Computed values

the reaction Mo(N(CH3)2)4* → Mo(N(CH3)2)3* + N(CH3)2* on Mo(321) precovered with 7.2 C per nm² (1.67 nm² cell) was studied in rev-vdW-DF2 (remark: the surface itself rearranges), where its molybdenum-nitrogen distance in the activated complex (bond being broken) equals 3.19 Å, its modulus of the imaginary harmonic frequency of the transition structure on a rigid slab equals 29 cm⁻¹, its total net Bader charge of the adsorbed species in the TS geometry equals -0.10 e and its ZPE correction to the forward barrier equals -0.04 eV.